Computed values

- gamma-trizinc diphosphate: r2SCAN frequency of the highest phonon mode 1167 1/cm, highest long-wavelength LO phonon frequency ωLO 1166 1/cm, ⟨ωph⟩ 454 1/cm, Debye temperature from the mean lattice vibrational frequency 871 K, widest gap in the phonon density of states 299 1/cm, zero-point vibrational energy 84.4 meV atom⁻¹
- potassium pyruvate in P21/c: r2SCAN and r2SCAN+rVV10 εs 3.7